r2SCAN+rVV10 gives Ir-193 Moessbauer spectrometry of Pt$_2$IrO$_6$ (space group C2/m) an isomer shift against Ir metal (Ir) of -0.91 mm/s.

r2SCAN predicts that NaLi3(NH2)4 (space group I-4) has an elastic constant (C11) of 43.0 GPa, an elastic constant (C12) of 13.6 GPa, an elastic constant (C13) of 12.6 GPa, an elastic constant (C33) of 40.5 GPa, an elastic constant (C44) of 4.6 GPa and an elastic constant (C66) of 20.9 GPa.

r2SCAN predicts that MgAgZn$_4$ (space group F-43m) has an interband ε2 (3 eV) of 15 and an interband ε2 (5 eV) of 2.6.

r2SCAN gives NbNiPd$_2$ (space group Pmmn) a resistivity times mean free path along worst axis of 22.9 ×10⁻¹⁶ Ω m².

r2SCAN+rVV10 predicts that RbCuPS4 (space group I4/mcm) has a bulk modulus of 18 GPa.

r2SCAN gives Zn3Ga2 (space group R-3m) a resistivity times mean free path along worst axis of 8.90 ×10⁻¹⁶ Ω m².

r2SCAN gives Mg$_2$Zr$_3$Au$_3$ (space group P6$_3$/mcm) an absorption of a small sphere in water (400 to 700 nm) of 17 μm²/μm³ and an absorption of a small sphere in water (700 to 1350 nm) of 4.0 μm²/μm³.

r2SCAN+rVV10 predicts that BaMn$_4$Se$_8$ (space group R-3m) has a states at the Fermi level of 0.63 per eV per atom.

r2SCAN gives NbNi$_4$ (space group Imma) a colour CIELAB (L*) of 85, a colour CIELAB (a*) of -2, a colour CIELAB (b*) of 2 and a colour CIELAB (C*) of 2.

r2SCAN+rVV10 predicts that Ba$_4$SiP$_4$ (space group P-43n) has a distance to the next valence band of 0.00 eV.

r2SCAN+rVV10 gives RbTlGa$_2$Cl$_8$ (space group R-3) an electron mass (in the ab plane) of 0.68 m_e and an electron mass (along c) of 2.4 m_e.

r2SCAN gives Sr$_3$Ga$_4$ (space group Immm) an energy of formation of -0.53 eV/atom.

r2SCAN+U predicts that GdMo$_{16}$O$_{44}$ (space group P1) has a magnetisation of 0.098 T.

r2SCAN+U+rVV10 gives Fe$_2$VCl$_8$ (space group C2/m) a hole mass (along c) of 2.5 m_e and a hole mass (along b) of 30 m_e.

r2SCAN+rVV10 predicts that Ba$_6$AsP$_2$N (space group P2$_1$/c) has an elastic constant (C46) of 1.6 GPa.

r2SCAN gives FrZnF4 (space group I4/mcm) an electrons per atom (filled shells, Zn 3d) of 9.6, a band centre from the valence band top (filled shells, Zn 3d) of -4.53 eV, an electrons per atom (filled shells, F 2p) of 5.7 and a band centre from the valence band top (filled shells, F 2p) of -1.46 eV.